First-principles data

compound; symmetry; functional; birefringence; refractive index; experimental value
K₂Hf₃O₆(O₂); #12; HSE06, of the electrons alone, at long wavelengths; 0.135; 1.678; -
ScAl6N7; P63; r²SCAN, of the electrons alone, at long wavelengths; 0.040; 2.137; -
PbTi₃O₇; #11; HSE06, of the electrons alone, at long wavelengths; 0.075; 2.313; -
rocksalt magnesium telluride; -; HSEsol, of the electrons alone, at long wavelengths; 0.000; 2.777; -
Ba2MoO5; I4cm; r²SCAN, of the electrons alone, at long wavelengths; 0.061; 1.937; -
CdGa₁₈P₁₈S; #1; r²SCANh, of the electrons alone, at long wavelengths; 0.003; 2.969; -
TiV2O7; C2; r²SCAN+U, of the electrons alone, at long wavelengths; 0.251; 2.434; -
ZnAl₃SiN₅; #8; r²SCAN, of the electrons alone, at long wavelengths; 0.025; 2.132; -
ScAlF₆; #148; r²SCAN, of the electrons alone, at long wavelengths; 0.003; 1.436; -
Mg₂ZnN₂; #139; r²SCANh, of the electrons alone, at long wavelengths; 0.305; 2.393; -
FeB₂O₄; #82; HSE06, on the structure from r²SCAN+U, of the electrons alone, at long wavelengths; 0.072; 1.827; -
ZnTi₃O₇; #146; r²SCANh, of the electrons alone, at long wavelengths; 0.210; 2.250; -
lithium metaniobate (LiNbO₃); #33; HSE06, of the electrons alone, at long wavelengths; 0.128; 2.120; LiNbO3 (R3c): size of the birefringence = 0.09 (single crystal, at 589 nm), refractive index = 2.2 (at 1060 nm, 298 K)
Na₂Pb₂Te₃; #166; r²SCAN, of the electrons alone, at long wavelengths; 0.663; 3.266; -
caesium hexafluorohafnate (Cs₂HfF₆); #164; r²SCAN0, of the electrons alone, at long wavelengths; 0.021; 1.464; -
Cs3Li2ScF8; P-3m1; r²SCAN, of the electrons alone, at long wavelengths; 0.000; 1.489; -
CdGe₄Te₄Se; #156; r²SCANh, of the electrons alone, at long wavelengths; 0.884; 4.444; -
SrLaTiTaO₄N₂; #4; HSE06, of the electrons alone, at long wavelengths; 0.052; 2.461; -
InAlO3; P63/mmc; r²SCAN, of the electrons alone, at long wavelengths; 0.064; 1.904; -
TiV2O6; Pnnm; HSE06, on the structure from r²SCAN+U, of the electrons alone, at long wavelengths; 0.055; 2.623; -
NdTiNbO₆; #33; r²SCANh, of the electrons alone, at long wavelengths; 0.156; 2.252; -
In4As3P; Pmm2; r²SCAN, of the electrons alone, at long wavelengths; 0.021; 3.474; -
BSO₄F; #143; r²SCAN, of the electrons alone, at long wavelengths; 0.094; 1.464; -
CaZrSiF₂; #156; r²SCAN, of the electrons alone, at long wavelengths; 1.446; 3.213; -